DFT results

We ran PBEsol ΔSCF on r2SCAN+rVV10 geometries on a C atom (in CH3; bonded to 3 H, and to Si of the surface) of reacted AlMe3 (split into C2H6AlCl (with Cl from the slab, on Cl) and CH3 (on Si)) on Cl-terminated Si<sub>0.5</sub>Ge<sub>0.5</sub>(100)-(2×1) (one Cl per dimer atom) (coverage 0.82 per nm²) (remark: its lab check passed, but had no case like this; one random arrangement of the alloy; other products may be lower) and found that its binding energy E<sub>b</sub> of the carbon 1s level with respect to the vacuum level of the surface without adsorbates (calibrated to one measured line) is 289.16 eV.

When a C atom (bonded to 3 H and C; one of 2 alike) of intact adsorbed ZnEt2 on bare Cu(111) (coverage 0.67 per nm²) is calculated with PBEsol ΔSCF on r2SCAN+rVV10 geometries (remark: its lab check passed, but had no case like this; at best metastable, as a reacted form is lower), the C 1s core-level binding energy relative to E<sub>F</sub> (calibrated against one experimental peak) is 284.05 eV.

We ran r2SCAN ΔSCF on r2SCAN+rVV10 geometries on a C atom (bonded to 2 F and C) of intact adsorbed hexafluorobutadiene on bare (-111) surface of monoclinic ZrO<sub>2</sub> (coverage 0.75 per nm²) (remark: its lab check passed, but had no case like this; at best metastable, as a reacted form is lower) and found that its binding energy E<sub>b</sub> of the carbon 1s level with respect to the vacuum level of the surface without adsorbates (calibrated to one measured line) is 294.61 eV.

When a C atom (in C2H6N; bonded to 3 H and N; one of 2 alike) of the adsorbed product of the step Zr(NMe2)4 → Zr(NMe2)3* + NMe2* on clean (100) surface of TiN (coverage 0.86 per nm²) is calculated with PBEsol ΔSCF on r2SCAN+rVV10 geometries (remark: its lab check passed, but had no case like this; the program warned about the relaxation's electronic state; the product may have lower forms; the hole is probably overscreened in this small cell), the C 1s core-level binding energy relative to E<sub>F</sub> (calibrated against one experimental peak) is 285.99 eV.

When a C atom (in C13H17HfO; bonded to 3 H and C; one of 2 alike) of reacted Hf(MeCp)2Me(OMe) (split into C13H17HfO (on O) and CH3 (on Cu)) on clean (111) surface of Cu<sub>2</sub>O (coverage 0.81 per nm²) is calculated with PBEsol ΔSCF on r2SCAN+rVV10 geometries (remark: its lab check passed, but had no case like this; another termination may be more stable; the surface is metastable, as it has a lower form; includes a rearrangement of the slab; other products may be lower), the binding energy E<sub>b</sub> of the carbon 1s level with respect to the vacuum level of the surface without adsorbates (calibrated to one measured line) is 290.08 eV.

When a C atom (bonded to N and 3 C) of intact adsorbed tBuNH2 on adsorbate-free Mo (110) facet (coverage 0.89 per nm²) is calculated with PBEsol ΔSCF on r2SCAN+rVV10 geometries (remark: its lab check passed, but had no case like this), the C 1s core-level binding energy relative to E<sub>F</sub> (calibrated against one experimental peak) is 286.65 eV.

When a C atom (bonded to H, 2 C and Co; one of 5 alike) of intact adsorbed CoCp(CO)2 on bare (-111) surface of monoclinic HfO<sub>2</sub> (coverage 0.76 per nm²) is calculated with HSE06 ΔSCF on r2SCAN+rVV10 geometries (remark: its lab check passed, but had no case like this), the binding energy E<sub>b</sub> of the carbon 1s level with respect to the vacuum level of the surface without adsorbates (calibrated to one measured line) is 289.73 eV.

When a C atom (bonded to H, 2 C and Ir; C-C 1.45 to 1.53 Å, C-Ir 2.17 Å) of intact adsorbed (1,3-cyclohexadiene)(methylcyclopentadienyl)iridium on Ir(111)-(2×2) with 0.25 ML of O in fcc sites (coverage 0.98 per nm²) is calculated with RPBE ΔSCF on r2SCAN+rVV10 geometries (remark: its lab check passed, but had no case like this; partly dissociated, with a bond stretched by over 18%; a bond of the surface opens), the C 1s core-level binding energy relative to E<sub>F</sub> (calibrated against one experimental peak) is 283.51 eV.

When a C atom (in C5H7O2; bonded to H and 2 C) of reacted acetylacetone (enol) (split into C5H7O2 (on Y) and H (on O)) on uncovered (111) face of Y<sub>2</sub>O<sub>3</sub> in its bixbyite form (coverage 0.52 per nm²) is calculated with PBEsol ΔSCF on r2SCAN+rVV10 geometries (remark: its lab check passed, but had no case like this; other products may be lower), the binding energy E<sub>b</sub> of the carbon 1s level with respect to the vacuum level of the surface without adsorbates (calibrated to one measured line) is 289.42 eV.

When a C atom (in a molecule with no bond to the surface; bonded to 3 H and C; one of 3 alike) of intact adsorbed tBuCOOH on β-Si<sub>3</sub>N<sub>4</sub> (0001) facet functionalized with NH<sub>2</sub> at 6.0/nm² and NH at 6.0/nm² (coverage 0.67 per nm²) is calculated with r2SCAN ΔSCF on r2SCAN+rVV10 geometries (remark: its lab check passed, but had no case like this), the binding energy E<sub>b</sub> of the carbon 1s level with respect to the vacuum level of the surface without adsorbates (calibrated to one measured line) is 288.85 eV.

When a C atom (bonded to H and 2 C; 2.4 Å above the adsorbate-free surface's top heavy atom; one of 2 alike) of intact adsorbed pyridine on hydroxylated α-Al<sub>2</sub>O<sub>3</sub>(1-102) (4.1 terminal OH/nm², 4.1 bridging OH/nm²) (coverage 0.82 per nm²) is calculated with PBEsol ΔSCF on r2SCAN+rVV10 geometries, the binding energy E<sub>b</sub> of the carbon 1s level with respect to the vacuum level of the surface without adsorbates (calibrated to one measured line) is 290.12 eV.

We ran RPBE ΔSCF on r2SCAN+rVV10 geometries on a C atom (bonded to 2 H and C, and to 3 W of the surface; one of 2 alike) of intact adsorbed (2,4-dimethylpentadienyl)(ethylcyclopentadienyl)ruthenium on adsorbate-free W (110) facet (coverage 0.88 per nm²) (remark: its lab check passed, but had no case like this; partly dissociated, with a bond stretched by over 18%) and found that its C 1s core-level binding energy relative to E<sub>F</sub> (calibrated against one experimental peak) is 284.53 eV.

We ran r2SCAN ΔSCF on r2SCAN+rVV10 geometries on a C atom (bonded to H, 2 C and Hf; one of 5 alike) of intact adsorbed HfCp(NMe2)3 on clean NiSi(010) (Pnma setting, b the shortest axis) (coverage 0.44 per nm²) (remark: its lab check passed, but had no case like this; the thin slab distorts; the surface is metastable, as it has a lower form; a charge-transfer final state, so the main line may lie higher) and found that its C 1s core-level binding energy relative to E<sub>F</sub> (calibrated against one experimental peak) is 285.30 eV.

When a C atom (bonded to 3 H and O) of intact adsorbed MeOH on chlorinated rutile TiO2(110), with 2.6 terminal Cl and 2.6 bridging Cl per nm² (coverage 0.87 per nm²) is calculated with HSE06 ΔSCF on r2SCAN+rVV10 geometries (remark: its lab check passed, but had no case like this), the binding energy E<sub>b</sub> of the carbon 1s level with respect to the vacuum level of the surface without adsorbates (calibrated to one measured line) is 292.69 eV.

When a C atom (bonded to 2 H and C, and to O of the surface) of intact adsorbed C2H4 on (0001) face of wurtzite-structure ZnO after hydroxylation, carrying 5.6 OH bridges per nm² (coverage 0.92 per nm²) is calculated with HSE06 ΔSCF on r2SCAN+rVV10 geometries (remark: the slab has an unscreened polarization field; the slab's own field lowers the top's lines by roughly 0.2 eV against the substrate's; a bond of the surface opens), the binding energy E<sub>b</sub> of the carbon 1s level with respect to the vacuum level of the surface without adsorbates (calibrated to one measured line) is 289.43 eV.

We ran r2SCAN ΔSCF on r2SCAN+rVV10 geometries on a C atom (bonded to H and 2 C, and to Ru of the surface; one of 5 alike) of intact adsorbed NiCp2 on clean (110) surface of RuAl (coverage 1.00 per nm²) (remark: its lab check passed, but had no case like this; partly dissociated, with a bond stretched by over 18%) and found that its C 1s core-level binding energy relative to E<sub>F</sub> (calibrated against one experimental peak) is 283.97 eV.